Simulation summary

According to DFT-LDA, a two-dimensional structure of monoclinic ordered Sb2Se1.5Te1.5 (Cm) (1-layer) has a calculated E_g of 0.59 eV. When bulk Sb2Se1.5Te1.5 (alloy) is measured, the optical gap is 0.09 eV (optical properties).
According to WC, Se substituting for Cl in CdCl2-type NiCl2 (R-3m) (under -2% of biaxial strain in the (0001) plane, 12.5% Se) has a calculated HOMO-LUMO gap of 0.000 eV.